tetragonal MnFe7N2 (No. 139)
functional: PBEsol
remark: not the ground state
magnetic moment: 1.6 Bohr magnetons per atom

orthorhombic Mn2RhB2 (No. 65), +1.5% shear, axes [010] and [001]
functional: LDA
magnetic moment: 1.0 Bohr magnetons per atom